First-principles data

| Compound | Space group | Method | L* | a* | Colour coordinate b* | CIE 1976 a,b chroma |
|---|---|---|---|---|---|---|
| Mg$_8$PtCu$_2$ | #12 | r2SCAN meta-GGA | 91 | -1 | 3 | 4 |
| V$_6$RhCu | #200 | r2SCAN meta-GGA | 86 | -2 | 6 | 6 |
| AsTe | #2 | r2SCAN+rVV10 | 70 | 3 | -2 | 4 |
| CrCoRuSi | F-43m | r2SCAN meta-GGA | 77 | 0.00 | -7 | 7 |